Calculated properties

c-silicon, complex of a substitutional B dopant and Mn at an interstitial site, charge +1, spin 5/2, about C3v symmetry, nucleus: Si with 1 B at 2.09 Å and 3 Si at 2.39 Å, 4.3 Å from the atom with the most spin by HSE06 (remark: the isotropic part lacks core polarization) → ²⁹Si isotropic hyperfine coupling constant -6.28 MHz, ²⁹Si dipolar hyperfine coupling T (A∥ = a_iso + 2T) -0.51 MHz
alpha-quartz silica, complex of a vacant Si site and H at an interstitial site, charge 0, spin 1/2, about C1 symmetry, nucleus: Si with 4 O at 1.61 to 1.62 Å, 3.11 Å from the atom with the most spin by DD-PBE0 on HSE06 geometries (remark: the isotropic part lacks core polarization) → ²⁹Si isotropic hyperfine coupling constant 0.11 MHz, ²⁹Si dipolar hyperfine coupling T (A∥ = a_iso + 2T) -0.44 MHz
4H-silicon carbide in P6₃mc, #186, complex of a F substitutional on C and a vacant Si site, 4H polytype, charge 0, spin 1/2, on the hexagonal site of C and the quasi-cubic site of Si, about C1 symmetry, nucleus: Si with 4 C at 1.83 to 1.90 Å, 1.83 Å from the atom with the most spin, the 2nd highest in isotropic coupling's size of 3 such by DD-PBE0 on HSE06 geometries (remark: the isotropic part lacks core polarization) → ²⁹Si isotropic hyperfine coupling constant 25.2 MHz, ²⁹Si dipolar hyperfine coupling T (A∥ = a_iso + 2T) 0.39 MHz
β-Si3N4 in P63/m, Al on Si's site, charge 0, spin 1/2, about Cs symmetry, nucleus: Si with 4 N at 1.73 to 1.74 Å, 4.25 Å from the atom with the most spin, mean of 2 alike by r2SCAN on HSE06 geometries (remark: the isotropic part lacks core polarization) → ²⁹Si isotropic hyperfine coupling constant 1.77 MHz, ²⁹Si dipolar hyperfine coupling T (A∥ = a_iso + 2T) -0.13 MHz